When Dy₃Ni₃Cu (Cmcm, #63) is calculated with DFT-r2SCAN, the ρ is 9.55 g/cc, the energy relative to competing phases is 2 meV per atom and the N(E_F) is 0.61 per eV per atom. We ran DFT-r2SCAN on NaAc₃CdO₆ (R-3c, #167) and found that its cell volume per atom is 16 Å³/atom. When the (001) surface of Rb2ZnH4 (Pnma) is calculated with DFT-r2SCAN, the ionization energy is 4.2 eV. We ran DFT-HSE06 on Li2Sr3GeSe2 (P-3m1) and found that its calculated E_gap is 0.1 eV.